| Formula | Space group | Functional | Result |
|---|---|---|---|
| 1T-SnSe2 | P-3m1 | PBEsol, with the gap widened to HSE06's | optical dielectric constant ε∞ with the gap opened to match HSE06 10.8; static dielectric constant ε0 with a scissor correction to the HSE06 gap 18.4 |
| cubic Fe2MnSi | Fm-3m | r²SCAN | compression modulus 223 GPa |
| orthorhombic Ba2O6SiTe | P212121 | HSE | ΔHf -2.51 eV/atom |
| tetragonal FeO4Os | I41md | r2SCAN+U with independent particles and r2SCAN+U's gap | polarization anisotropy of the absorption onset 0.17 eV; ε∞ (IPA) 12.28; α at λ = 589 nm 31.54 per μm; theoretical maximum solar cell efficiency for a film 50 nm thick 0.2 % |